Computed values

When MgFePt2 [P4/mmm] is calculated with revTPSS, the DOS within ~0.2 eV of E_F is 0.485 states/eV per atom, the mean magnitude of the group velocity on the Fermi surface is 5.395 10⁵ m/s, the spin polarization near the Fermi level is -44.86 % and the maximum site-projected spin moment is 3.074 Bohr magnetons.

We ran LDA on ordered Ga₀.₇₅Al₀.₂₅P [Amm2] and found that its average volume per atom is 20 Å^3/atom.

When CuAuCdGeS3Te [P1] (at 2 GPa) is calculated with HSE06, the lowest optical phonon frequency at Γ (imaginary shown as negative) is 17.94 1/cm.

We ran MACE-MPA-0 (machine-learned potential) on ordered SrRu₂GeAs₀.₅P₀.₅ [Amm2] (biaxially strained by -1% in the (100) plane) and found that its average volume per atom is 19 Å^3/atom.

We ran vdW-DF3-opt1 on 4H-zinc sulphide [P6₃mc] and found that its calculated band gap is 2.0 eV. As measured, ZnS (P63mc) has a band gap of 3.85 eV (4H).

When BaNa₂La [P4/mmm] is calculated with r²SCAN, the average volume per atom is 43 Å^3/atom.

When LaCo₃Al₂ [P6/mmm] is calculated with OFR2, the calculated band gap is 0.0 eV.

We ran LDA on Hf₃PdAg₂ [P4/mmm] and found that its DOS within ~0.2 eV of E_F is 1.123 states/eV per atom.